* zinc-blende GaAs (space group F-43m), Mg on Ga's site next to O on As's site, charge 0, Cs symmetry: HSE06 at r2SCAN's lattice mean bond length d_O–Ga from the defect O to its 2 nearest Ga atoms (64-atom host supercell, 1×1×1 k-mesh) 1.958 Å, bond length r(Mg–O) at the defect centre (64-site cell, one-point Brillouin-zone sampling) 2.012 Å